Calculated properties

According to PET-OMat-S (machine-learned potential), orthorhombic WMo2 (Cmme, orthorhombic) has a formation energy of 0.00 eV per atom. At the hybrid DFT (HSE06) level, tetragonal SbAsO4 (I4_1/a, tetragonal) shows a formation energy of -1.15 eV per atom. According to DFT (r2SCAN), hexagonal zinc telluride (ZnTe) (P6_3mc, hexagonal) has a formation energy of -0.56 eV per atom. In experiments on ZnTe (zincblende, F-43m), the formation enthalpy is -119.2 kJ/mol (298 K). At the DFT (r2SCAN) level, tetragonal SrAgCuGe2 (I-4m2, tetragonal) shows a formation energy of -0.35 eV per atom. At the AM05 level, InGa4P2As3 (R3m) (remark: doubtful: it includes the strain energy of another functional's geometry) shows a formation energy of -0.31 eV per atom. According to DFT (PBEsol), tetragonal Mo2NbRu2Cu (P4mm, tetragonal) has a formation energy of 0.09 eV per atom. At the DFT (LDA) level, rhombohedral CaZnAsI (R-3m, rhombohedral) (remark: doubtful: it includes the strain energy of another functional's geometry) shows a formation energy of -1.14 eV per atom. According to DFT (r2SCAN), tetragonal La2AgAl7 (P-4m2, tetragonal) has a formation energy of -0.43 eV per atom. At the DFT (r2SCAN) level, Ba2YTaO6 (C2/m) shows a formation energy of -3.52 eV per atom. According to PET-MAD-S 1.6 (machine-learned potential), rhombohedral La2Al2Te (R-3m, rhombohedral) has a formation energy of -1.10 eV per atom. At the optB88-vdW level, YRhAuAg (Pmmm) shows a formation energy of -0.60 eV per atom. At the DFT (PBEsol) level, PbCdSe2 (Pmc21) shows a formation energy of -0.43 eV per atom. According to DFT (PBEsol), tetragonal AgMnSe2 (I-42d, tetragonal) (remark: not the ground state) has a formation energy of -0.14 eV per atom. At the DFT (PBEsol) level, palladosilicide (dipalladium silicide) shows a formation energy of -0.76 eV per atom. In experiments on it, the formation enthalpy is -240 kJ/mol (298 K). At the r2SCAN+rVV10 level, Y4RuZn3 (P4/mmm) shows a formation energy of -0.41 eV per atom. At the AM05 level, orthorhombic Rb4I3BrF4 (Amm2, orthorhombic) (remark: doubtful: it includes the strain energy of another functional's geometry) shows a formation energy of -1.79 eV per atom. According to DFT (r2SCAN), hexagonal SrPdP (P-6m2, hexagonal) has a formation energy of -1.12 eV per atom. According to PET-MAD-S 1.6+D3(BJ) (machine-learned potential), triclinic Cs3GaF6 (P-1, triclinic) has a formation energy of -3.09 eV per atom. According to hybrid DFT (HSE06), trigonal ordered SnS1.5Te0.5 (P3m1, trigonal) (remark: doubtful: it includes the strain energy of another functional's geometry) has a formation energy of -0.24 eV per atom. According to hybrid DFT (HSE06), monoclinic Hg3STe2 (Cc, monoclinic) has a formation energy of -0.25 eV per atom. At the DFT (LDA) level, monoclinic Tl3SbS3 (Cm, monoclinic) shows a formation energy of -0.06 eV per atom. According to rMS-RPBEl, AlB2-type YB2 (P6/mmm) has a formation energy of -0.59 eV per atom. At the DFT (r2SCAN) level, trigonal LaSc2NC2 (P-3m1, trigonal) shows a formation energy of -0.55 eV per atom. According to DFT (r2SCAN), tetragonal RhCoPd2As2 (P-4m2, tetragonal) has a formation energy of -0.37 eV per atom.